BaFe4O7 (P6_3/m), uniaxial strain ∥ [1-100]: +1.5%; HSE12 (remark: not the ground state); computed band gap 3.31 eV
Sr3PbH2 (Cmcm); HISS; mean electron mass 0.24 electron masses
Y2V2O7 (Fd-3m), +1.5% biaxial strain in the (111) plane; DFT-PBEsol; density of states within about 0.4 eV of the Fermi level 0.476 states/eV per atom; spin polarisation near the Fermi level 98.08 %; largest spin moment on one atom 0.868 μB; energy relative to the unstrained cell 4.838 meV/atom; mean in-plane stress, positive in tension 4.743 GPa
YZr4TiGe4 (P4/m); DFT-PBEsol; lowest optical phonon at the zone centre (negative if imaginary) 112.9 cm⁻¹
MnCoAl (I4mm), on the lattice of MnCoGa; DFT-r2SCAN; density of states within about 0.2 eV of the Fermi level 0.175 states/eV per atom; mean Fermi velocity 9.107 10⁵ m/s; spin polarisation near the Fermi level 91.46 %; largest spin moment on one atom 3.604 μB
C6H8O5 (P2/c); HSE06+D3; computed smallest direct gap 4.303 eV
Ga5B2N5P2 (R3m); r²SCAN+rVV10; volume 11.3 Å³ per atom
RuIrCo4 (C2/m); BEEF-vdW; net moment 1.33 μB per atom
ScMnPt2 (P4/mmm); DFT-PBEsol; lattice constant a 4.061 Å; lattice constant c 3.725 Å; density 13.24 g/cm³; mean distance to the nearest neighbour 2.755 Å; shortest distance from Mn to its first shell of neighbours 2.755 Å; longest distance from Mn to its first shell of neighbours 2.872 Å
Co7Ni (P-6m2), lattice fixed to that of Co7Pd; BEEF-vdW; density of states within about 0.2 eV of the Fermi level 0.906 states/eV per atom; spin polarisation near the Fermi level -67.62 %; largest spin moment on one atom 1.689 μB
Ge7Se6Te (C2/m), at p = 3 GPa; DFT-PBEsol; volume 21.2 Å³ per atom
Rb4RuO4 (C2/m), lattice fixed to that of Cs4RuO4; DFT-PBEsol; largest spin moment on one atom 1.260 μB